Formula, Space group, System, Functional, Remark, "Zr 3d BE shift due to initial-state effects, relative to the perfect lattice [eV]"
monoclinic ZrO2, P21/c, "Cl on O's site, charge -1, on the O site with 3 Zr at 2.05 to 2.16 Å, atom: Zr with 6 O at 2.14 to 2.25 Å and 1 Cl at 2.44 Å, 2.4 Å from the defect", r2SCAN ΔSCF, "such values missed their lab check, which had only other elements", -0.96